First-principles data

At the DFT-PBEsol level, Co2PtAl (#47) (under biaxial strain of -1.6% in the (100) plane) shows a density of electronic states g(E) within roughly 0.2 eV on either side of the Fermi level of 1.152 states/eV per atom, an avg. Fermi velocity vF of 2.324 10⁵ m/s, a spin polarization near the Fermi level of -60.21 %, a max. atomic spin moment ms of 1.117 μB, an energy relative to the unstrained structure of 8.945 meV per atom and a direction-averaged in-plane stress σip (positive for tension) of -7.338 GPa.
At the DFT-PBE level, Au2In (P63/mmc) shows a density of electronic states g(E) within roughly 0.2 eV on either side of the Fermi level of 0.246 states/eV per atom.
According to DFT-r2SCAN, Li2HgSiTe4 (#121) has a Hill shear modulus of 12.24 GPa, a Young's modulus E in the Hill approximation of 32.22 GPa, an elastic stiffness constant C11 of 43.21 GPa, an elastic stiffness constant C12 of 27.52 GPa and an elastic stiffness constant C13 of 21.81 GPa.
According to DFT-PBE, Ti4Nb3Al9 (#123) (under biaxial strain of -1% in the (001) plane) has a density of electronic states g(E) within roughly 0.4 eV on either side of the Fermi level of 0.623 states/eV per atom.